Calculated properties

HSE06+D3 predicts that rhombohedral BiYTe3 (R3m, #160) (temperature: 300) has a largest principal value of the lattice thermal conductivity tensor at 300 K (HSE06, phonon BTE) of 3.37 W/(m·K), an average lattice thermal conductivity without isotope scattering at 300 K from the Boltzmann transport equation using HSE06 of 2.87 W/(m·K), a four-phonon scattering rate normalized to the total rate for heat-carrying phonons at 300 K (BTE at the HSE06 level) of 6.9 %, a cutoff MFP giving half of the total lattice thermal conductivity at 300 K by the BTE with the HSE06 hybrid functional of 33.9 nm, a κ_ph(300 K) along a from HSE06 Boltzmann transport calculations of 3.37 W/(m·K) and a lattice thermal conductivity along the b axis at 300 K from the Boltzmann transport equation with HSE06 of 3.37 W/(m·K).

DD-RSH-CAM with spin-orbit coupling predicts that orthorhombic ordered Ba0.5Ca0.5O (Pnma, #62) has a theoretical difference between the lowest direct and fundamental band gaps (E_dir − E_g) in DD-RSH-CAM of 0.00 eV.

r²SCAN predicts that a (100)-oriented surface of cubic GaTi3C4 (Pm-3m, #221) has a surface energy of 1.47 J m-2.

r²SCAN gives tetragonal ZnCu2O4 (I41/amd, #141) a magnetic moment per atom of 0.00 μ_B/atom.

r2SCAN+rVV10 predicts that a (312)-oriented surface of tetragonal W7Ta (P4/mmm, #123) has a surface energy of 4.09 J m-2.

r2SCAN+rVV10 predicts that a (21-30)-oriented surface of hexagonal PbK6Se4 (P63mc, #186) has a surface energy of 0.32 J m-2.

r²SCAN predicts that rhombohedral Sb10Se3 (R-3m, #166) has a hyperbolic window width ΔE of 0.00 eV, a chroma √(a*² + b*²) of 1, a perceptual lightness L* of 84, a red–green coordinate a* of -1, a colour coordinate b* of -1 and a total solar absorptance of a smooth, flat surface of 40 %.

r²SCAN gives hexagonal Al9Ni2Sr (P6/mmm, #191) an ω_p,mid/ω_p,max (principal values) of 0.81, a total solar absorptance of a smooth, flat surface of 37 %, a luminous transmittance in daylight (10 nm film) of 11 %, a −ε′/ε″ (633 nm) of 0.02, a 633 nm reflectivity of 64 % and a reflectance contrast between polarisations at 633 nm of 12 points.

perturbation theory (r2SCAN) predicts that tetragonal Ga4GeSb2Te (I-4, #82) (temperature: 600, bands: hse06, carriers: holes, doping: 19) has a clamped-ion permittivity ε_∞ used for AMSET transport calculations of 14.5.

r2SCAN+rVV10 predicts that orthorhombic LaGeBi (Cmcm, #63) has a plasma frequency along the a axis of 6.03 eV, an unscreened plasma frequency along b of 1.74 eV, a ħω_p,c of 5.20 eV and a largest principal plasma frequency of 6.03 eV.

r²SCAN predicts that monoclinic Pd5B (P21/c, #14) has an ω_p,mid/ω_p,max (principal values) of 0.98, a total solar absorptance of a smooth, flat surface of 35 %, a luminous transmittance in daylight (10 nm film) of 28 %, a −ε′/ε″ (633 nm) of 0.429, a 633 nm reflectivity of 62 % and a reflectance contrast between polarisations at 633 nm of 2 points.

r²SCAN gives the (113) surface of Pa2Pt (Fmmm) a work function of 3.57 eV.

r²SCAN predicts that orthorhombic Al3CuMn2 (Cmmm, #65) (without spin polarization) has a theoretical VBM–CBM gap of 0.00 eV.

Measurements on Ta2O5 (phase not stated) find a band gap of 4.0 eV (n-type). HSE gives orthorhombic ditantalum pentoxide (Pmmn, #59) a theoretical VBM–CBM gap of 3.85 eV.

Boltzmann equation in r2SCAN gives kesterite SnZnAg2Te4 a relative coherence contribution to the lattice thermal conductivity at 300 K (BTE, r2SCAN) of 4.71 %, a lattice thermal conductivity anisotropy ratio κ_max/κ_min at 300 K (BTE, r2SCAN) of 1.02, a lattice thermal conductivity along the least conductive direction at 300 K (BTE, r2SCAN) of 1.66 W/(m·K), a r2SCAN average phonon linewidth-to-frequency ratio at 300 K of 3.9 % and a r2SCAN BTE lattice thermal conductivity at 300 K, averaged over x, y and z of 1.69 W/(m·K).

r2SCAN+U predicts that rhombohedral Ni3K2F8 (R-3m, #166) (remark: the magnetic order is undecided) has a magnetic moment per atom of 0.46 μ_B/atom.